At the ωB97M-V/SMD//B3LYP-D4 level, the aqueous cleavage of the Si-O bond of Si-OH at a corner of the cube Si8O12, whose other corners bear H (a cluster model of SiO2) by H3PO4 (3 additional explicit water molecules, 1 M etchant, associative mechanism) (remark: this method missed its lab check; a structure keeps a stray imaginary mode; the vibrations don't confirm a saddle) shows a gas-phase electronic contribution to the activation free energy at 25 °C of -37.3 kJ/mol, an implicit-solvent correction to the activation free energy at 25 °C of 46.1 kJ/mol, a zero-point component ΔE_ZPE of the Gibbs activation energy at 25 °C of 4.5 kJ/mol, a thermal enthalpy component of the free energy barrier at 25 °C of -5.0 kJ/mol and an entropic barrier −TΔS‡ at 25 °C of 71.5 kJ/mol. At the rev-vdW-DF2//r2SCAN+rVV10 level, the reaction O-InEt2* + H2O → O-InEt(OH)* + C2H6 (co-reactant's ligand exchange; following O-H* + InEt3 → O-InEt2* + C2H6; the grafted In is bonded to one O and one OH of the surface) on hydroxylated rutile SnO2(110), with 4.7 terminal OH and 4.7 bridging OH per nm² (1.29 nm² cell) (remark: r2SCAN+rVV10 missed its lab check on barriers; a higher saddle may lie on the way; sensitive to the slab's thickness) shows a transition-state energy relative to the adsorbed state of 0.99 eV, a TS energy vs. separated reactants of 0.25 eV and a reverse barrier height with respect to an intermediate of 1.74 eV.